When triclinic copper(II) metavanadate (CuV₂O₆) in P1̄, no. 2 (-0.5% axial strain in the [001] direction) is calculated with MACE-MPA-0+D3(BJ) (machine-learned potential), the E(ε) − E(0) is 0.066 meV per atom and the applied uniaxial stress (σ > 0 for tension) is -0.300 GPa.
We ran HSE06 on orthorhombic NbTi₃Si₂Ge₂ in Pmmm, no. 47 and found that its theoretical band gap is 0.0 eV.
When orthorhombic NbPt in Amm2, no. 38 (+1% axial strain in the [001] direction) is calculated with r2SCAN, the atomic volume is 17 Å³ per atom.
Measurements on unstrained Sc2O3 (bixbyite, Ia-3) find a static permittivity of 14. When B-type scandium(III) oxide (-1.5% axial strain in the [001] direction) is calculated with r2SCAN, the static dielectric constant ε0 is 23.
When cubic Fr₃CsAt₄ in Im3̄m, no. 229 is calculated with r2SCAN, the hole effective mass (harmonic mean over directions) is 0.914 mₑ, the max. Γ phonon freq. (computed cell) is 50.94 cm⁻¹ and the ΔE_mix vs. Pm3̄m FrAt and Pm3̄m CsAt is 0.805 meV per atom.
When orthorhombic Mg₂OS in Pmmn, no. 59 (-0.8% (001) biaxial strain) is calculated with r2SCAN, the lattice parameter a is 3.490 Å, the lattice parameter b is 3.955 Å, the unit cell dimension c is 7.897 Å, the ρ is 2.945 g/cm³, the average nearest-neighbor distance is 2.140 Å and the shortest center-to-vertex distance in the S coordination polyhedron is 2.551 Å.
When rhombohedral Nb₂GaAl₃ in R3̄m, no. 166 (in the Hf₂GaAl₃ lattice) is calculated with LDA, the theoretical band gap is 0.0 eV.
When tetragonal Hf₄PbGe in I422, no. 97 is calculated with r2SCAN, the atomic volume is 21 Å³ per atom.
When trigonal LiRuF₆ in P312, no. 149 (+3% (112̄0) biaxial strain) is calculated with vdW-DF-C09, the max. atomic spin moment ms is 1.966 Bohr magnetons, the E(ε) − E(0) is 4.286 meV per atom and the direction-averaged in-plane stress σip (positive for tension) is 1.818 GPa.
We ran PBEsol on cubic Be₄SeO₃ in P4̄3m, no. 215 and found that its incompressibility is 154 GPa.
When Pb5C4Ge in I-4m2 is calculated with r2SCAN, the ρ is 9.075 g/cm³, the average nearest-neighbor distance is 2.360 Å, the lattice parameter a is 3.844 Å, the unit cell dimension c is 28.65 Å and the mean distance between the Pb site and its first-shell neighbors is 2.325 Å.
We ran SG4 on SrZn2SiAs in I4mm and found that its atomic volume is 20 Å³ per atom.
We ran DSH on trigonal Ga₂AlP₂As in P3m1, no. 156 (+1.2% (0001) biaxial strain) and found that its theoretical band gap is 2.2 eV.
When Rb3KI8 in Cm is calculated with PBEsol (remark: doubtful), the electron effective mass m* is 0.26 mₑ.
When orthorhombic WCrO₄ in Immm, no. 71 is calculated with PET-OMat-S (machine-learned potential) (remark: doubtful: it relaxed to a cell whose proportions differ from the given one's by over 8%), the atomic volume is 11 Å³ per atom.
When Mg2Zn2SSe3 in P3m1 (-1% uniaxial strain along [11-20]) is calculated with PBEsol, the lowest optical phonon frequency at Γ (imaginary shown as negative) is 35.82 cm⁻¹, the direction-averaged optical dielectric constant is 5.770 and the directionally averaged long-wavelength refractive index is 2.402.
We ran r2SCAN on monoclinic lithium metavanadate (LiVO₃) in Cm, no. 8 and found that its lowest optical phonon frequency at Γ (imaginary shown as negative) is 38.55 cm⁻¹, its direction-averaged optical dielectric constant is 2.792 and its directionally averaged long-wavelength refractive index is 1.671.
We ran PBEsol on trigonal Ba₂PbS₃ in P3̄m1, no. 164 and found that its theoretical band gap is 2.0 eV.
We ran PBEsol on orthorhombic GaAlSb₂ in Pmm2, no. 25 (remark: doubtful) and found that its electron effective mass m* is 0.04 mₑ.
When hexagonal WTaCu₂ in P6̄m2, no. 187 is calculated with HSE06, the atomic volume is 15 Å³ per atom.
When tetragonal BeCdGe₂P₄ in I4̄, no. 82 is calculated with r2SCAN, the ρ is 4.077 g/cm³, the average nearest-neighbor distance is 2.284 Å, the lattice parameter a is 5.443 Å, the unit cell dimension c is 10.74 Å and the mean bond length between the Ge site and its 4 nearest neighbours is 2.341 Å.
When hexagonal LaAgSb in P6₃/mmc, no. 194 is calculated with rSCAN, the heat of formation is -0.8 eV per atom.
When hexagonal Gd2O3 in P-3m1 (-3.6% biaxial strain in the (10-10) plane, other dimensions held) is calculated with r2SCAN, the net spin moment is 2.8 μ_B/atom.
We ran r²SCAN+D3(BJ)-ATM on orthorhombic In₂Ga₄AlP₇ in Imm2, no. 44 and found that its electron effective mass m* is 0.34 mₑ.